DFT-r2SCAN run on La3GaOS5 (Pnma) finished: highest polar longitudinal frequency = 448 cm-1
DFT-r2SCAN run on ordered Ba0.25Sr0.75O (Cmmm) finished: highest polar longitudinal frequency = 456 cm-1
r²SCAN+U and HSE06 run on Ni2P2O7 (C2/m) finished: highest polar longitudinal frequency = 1261 cm-1
r²SCAN and r²SCAN+rVV10 run on RbNdS2 (R-3m) finished: highest polar longitudinal frequency = 287 cm-1